Within an independent-particle absorption spectrum (r2SCAN, shifted to HSE06's gap), 3R delafossite YCuO2 (gap: HSE06, wavelength: 589, thickness: 500) is found to have a calculated absorption onset offset E_onset − E_g of 0.10 eV, an index of refraction n for 589 nm light of 2.13 and a birefringence at 589 nm of 0.182.
The (001) face of Pa (#139) was studied in r2SCAN, where its vacuum work function equals 3.21 eV.
Within r2SCAN, BaPtP (P-6m2) is found to have a mean atomic volume of 24.2 Å³ per atom.
GaSb:Cd,Se ([Cd] = 10^19.3 cm⁻³, [Se] = 10^18.3 cm⁻³) grown at 400 °C with anion share 0 was studied in VASP (PBEsol with hybrid band edges), where its log₁₀ of the free-hole density n_h in cm⁻³ equals 19.25, its thermal ionisation energy of the acceptor equals 0.0118 eV, its log10 of the compensating charge concentration in cm⁻³ equals 16.85 and its chemical potential excess over saturation equals 0.154 eV.